compound	system	functional	remark	Ir-O distance in the transition state (breaking bond) [Å]	net Bader charge on the adsorbate in the transition state [e]	zero-point correction to the forward barrier [eV]
Ir(acac)(CO)2(ads) → Ir(CO)2(ads) + acac(ads) on Ir(211) at a precoverage of 2.2 Si nm⁻²	1.82 nm² cell, acac: acetylacetonate	rev-vdW-DF2	the saddle has no imaginary mode on a rigid slab	3.27	-0.87	-0.07